Calculated properties

[r2SCAN meta-GGA] NbCu3 (P4/nmm), on the lattice of NbAu3 (remark: doubtful: two programs disagree under PBEsol): mean distance to the closest neighbouring atom = 2.781 Å
[DFT (PBEsol)] CsRbAuF₆ (Cm, No. 8): E_f = -1.9 eV/atom
[HSE06+D3(BJ)] RaGa2Br6 (R3): conduction-band effective mass = 1.18 m_e
[DFT-LDA] Mn3CdN (Pm-3m) (remark: not the ground state): E_f = -0.2 eV/atom
[DFT (PBEsol)] Al₃PAsSb (Cm, No. 8), shear strain of +6.75% between the [010] and [001] directions: elastic strain energy = 13.45 meV/atom, shearing stress (τ) = 2.662 GPa
[DFT (PBEsol)] Ag2ScInS4 (I-4), +3.6% shear strain between [001] and [100]: wavenumber of the lowest-lying optical phonon at the Brillouin zone centre (negative if imaginary) = 30.87 1/cm, relative permittivity εr (electronic contribution, averaged over directions) = 7.176, static refractive index n(0) averaged over directions = 2.679
[r2SCAN meta-GGA] Heusler FeCo₂Ge (Fm-3m, No. 225), ε_[111] = -0.8%, uniaxial (remark: without LO-TO splitting): highest phonon wavenumber at q = 0 (without LO–TO splitting) = 262 1/cm
[r2SCAN meta-GGA] Mg2Cd2ZnTe5 (R3m) (remark: without LO-TO splitting): highest phonon wavenumber at q = 0 (without LO–TO splitting) = 279 1/cm